PBEsol predicts that a (110)-oriented In1 Sb1 surface (11.5 Å film) has an E_vac − E_VBM of 4.53 eV. Experiment gives it an ionisation energy of 4.77 eV (single crystal, (110) face, 300 K, p-type, 5e14 cm-3, photoelectric emission).
PBE+D3(BJ) gives a (100)-oriented tetragonal Ag2 Na1 S4 Sb1 surface (space group I-42m, #121) (9.1 Å film) (remark: doubtful: it includes the strain energy of another functional's geometry) a γ_surf of 0.52 J m⁻².